{"formula": "wurtzite AlN", "sg": "P63mc", "case": "Hf on Al's site next to a vacancy of N, charge -1, spin 1/2, about C1 symmetry, nucleus: Al with 4 N at 1.87 to 1.90 Å, 5.28 Å from the atom with the most spin", "xc": "HSE06", "remark": "the isotropic part lacks core polarization", "principal ²⁷Al hyperfine value (smallest in size) [MHz]": 24.9, "principal ²⁷Al hyperfine value (middle in size) [MHz]": 25.1, "principal ²⁷Al hyperfine value (largest in size) [MHz]": 30.8}